When an O atom (bonded to 1 In and 2 Ga; 2.46 Å from the defect) at interstitial H (charge -1; as H on metal; nearest metals Ga at 1.5 Å, Ga at 2.6 Å, Ga at 2.9 Å, In at 2.9 Å and In at 3.3 Å) in amorphous oxide of In and Ga in the atomic ratio 2:1 is calculated with DFT-r2SCAN (remark: not checked against measurements; a learned potential made the glass; usually not the lowest form at this charge; includes a lasting rearrangement of the glass; without the cell's charged background, about 0.2 eV higher per unit of positive charge; with the core hole its sign may differ), the initial-state contribution to the O 1s binding energy shift from the average over O atoms in the defect-free film is -0.14 eV and the change in the atom's initial-state O 1s binding energy on introducing the defect is -0.27 eV.
We ran DFT-r2SCAN on an O atom (bonded to 3 In and 1 Zn; 3.76 Å from the defect) at interstitial H (charge -1; as a hydroxyl; nearest metals Zn at 2.4 Å, Zn at 2.6 Å, In at 2.8 Å, In at 2.8 Å and In at 2.9 Å) in InGaZnO$_{4}$ in the amorphous state (remark: not checked against measurements; a learned potential made the glass; it may ionize in a larger cell; metals trap two of the electrons, and in HSE06 such forms are almost never as stable as charge +1; without the cell's charged background, about 0.2 eV higher per unit of positive charge; with the core hole its sign may differ) and found that its initial-state contribution to the O 1s binding energy shift from the average over O atoms in the defect-free film is 0.06 eV and its change in the atom's initial-state O 1s binding energy on introducing the defect is -0.05 eV.